Simulation summary

ordered Mg0.25Zn0.75S (Cm, No. 8), (010) slab, film 7.7 angstroms in thickness / r²SCAN / ionization energy: 6.51 eV